DFT results

[ωB97M-V//r2SCAN+rVV10] amorphous HfO2 with 6.7 OH per nm², carrying the product of Ru(tmm)(CO)3 → Ru(tmm)(CO)2* + CO, reaction Ru(tmm)(CO)2* + H2 → RuH(CO)2(tmm·H)* (and then RuC6H8O2 leaves to the gas), 1.19 nm² cell (remark: not checked against measurements; one patch of a glass that a learned potential made): surface reaction barrier starting from the adsorbed state = 0.71 eV, ETS relative to the separated reactants = 0.54 eV, reaction energy before product desorption, relative to the separated reactants, with the surface annealed = -0.90 eV, net reaction energy with reactants and products at infinite separation and the surface annealed = -0.05 eV, desorption energy of the gaseous by-product = 0.85 eV